First-principles data

Formula & Space group & Case & Functional & Remark & Substitution energy [eV] \\
\hline
hexagonal WSi2 & - & Pd(Si) defect, 1/18 substitution & TM & doubtful: it includes the strain energy of another functional's geometry & 0.67 \\
V5MoFe2 & I4/mmm & W(Mo) defect, 1/4 substitution & DFT (PBEsol) & - & 0.21 \\
BaPd6Si4 & P-6m2 & As substituting for Si (8-fold site), 1 in 12 & HSE06 hybrid DFT & - & 0.28 \\
Cu3Au-type TiIr3 & - & Sc(Ti) defect, 1/8 substitution & r2SCAN meta-GGA & - & 0.48 \\
pyrite-type SnO2 & - & Te(Sn) defect, 1/8 substitution & SevenNet-0 (machine-learned potential) & - & 2.37 \\
IrGe4 & P3121 & Sn substituting for Ir, 1 in 6 & r2SCAN+SOC & doubtful: it includes the strain energy of another functional's geometry & 3.55 \\
PdBi2MnO6 & R3 & Fe(Mn) defect, 1/4 substitution & r2SCAN+rVV10 & not the ground state; doubtful: the cells may be in different spin or electronic states, so their differences needn't come from the stated change & 1.88 \\
Pt2Ga2Al & P-3m1 & Si substituting for Ga, 1 in 18 & r2SCAN-L & doubtful: it includes the strain energy of another functional's geometry & 0.61 \\